Computed values

Within PET-MAD-S 1.6 (machine-learned potential), orthorhombic Sn2Zn3Ag3 [Pmm2] (remark: doubtful: it relaxed to a cell whose proportions differ from the given one's by over 8%) is found to have a formation energy of 0.10 eV/atom. Within PBE+D3(BJ), triclinic Zr3Se2S4 [P-1] is found to have a formation energy of -1.55 eV/atom.